compound  method  remark  activation enthalpy at 298 K relative to the separated reactants on the singlet surface [kJ/mol]
gas-phase ligand-exchange reaction TaF5 + SiCl(CH3)3 → TaClF4 + SiF(CH3)3  PW6B95-D3(BJ)//ωB97X-D3(BJ)  not checked against measurements  23.9